Computed values

With r2SCAN, we obtain for monoclinic Gd2CuAuGe2 [Cm, no. 8] an E_form of -0.8 eV atom⁻¹.
Calculations on orthorhombic ReB [Cmcm, no. 63] with r2SCAN yield a calculated electronic band gap of 0.0 eV.
With r2SCAN, we obtain for Cs2Zn3N2S [Cm] an E_form of -0.4 eV atom⁻¹.
Calculations on triclinic Li2NiMnO4 [P1, no. 1] with PBE yield a net magnetization of 0.4 μB/atom.